When WVO4 (P-421m) is calculated with DFT-HSE06 (remark: doubtful: it includes the strain energy of another functional's geometry), the enthalpy of formation is -2.17 eV per atom.
We ran DFT-PBEsol on B2Si2Ge2AsP (P-4) and found that its enthalpy of formation is -0.03 eV per atom.
When orthorhombic indium tungstate is calculated with AM05, the enthalpy of formation is -1.96 eV per atom.
We ran rVV10 on monoclinic Hf3Se4Te2 (C2/m, no. 12) and found that its enthalpy of formation is -1.10 eV per atom.
When CsMo3S3 (P63/m) is calculated with DFT-PBEsol, the enthalpy of formation is -0.89 eV per atom.
We ran DFT-PBEsol on tetragonal Se4SiY5 (I4/m, no. 87) and found that its enthalpy of formation is -1.72 eV per atom.
We ran DFT-HSE06 on Hf5Rh4Cu (P4/mmm) (remark: doubtful: it includes the strain energy of another functional's geometry) and found that its enthalpy of formation is -0.81 eV per atom.
We ran DFT-r2SCAN on InGaAl2BSb5 (Cm) and found that its enthalpy of formation is -0.04 eV per atom.
When tetragonal B2C2Y (I4/mcm, no. 140) is calculated with DFT-r2SCAN, the enthalpy of formation is -0.58 eV per atom.
We ran SevenNet-l3i5+D3(BJ) (machine-learned potential) on tetragonal Br2CsF2Rb (I4mm, no. 107) and found that its enthalpy of formation is -2.00 eV per atom.
We ran DFT-PBEsol on tetragonal K2O4PtRb (I-4m2, no. 119) and found that its enthalpy of formation is -1.07 eV per atom.
When tetragonal GeSi5VW2 (I4mm, no. 107) is calculated with PET-OMat-S (machine-learned potential), the enthalpy of formation is -0.30 eV per atom.
When Ti7Mn2 (C2/m) is calculated with DFT (LDA) (remark: doubtful: it includes the strain energy of another functional's geometry), the enthalpy of formation is -0.12 eV per atom.
We ran r2SCAN-L on tetragonal AuRu4Sc5 (P4/mmm, no. 123) (remark: doubtful: it includes the strain energy of another functional's geometry) and found that its enthalpy of formation is -0.65 eV per atom.
When BaSrRu2Te2O12 (C2) is calculated with SevenNet-l3i5 (machine-learned potential), the enthalpy of formation is -1.51 eV per atom.
We ran DFT-HSE06 on hexagonal AlC3Hf2Ta2 (P63/mmc, no. 194) and found that its enthalpy of formation is -0.87 eV per atom.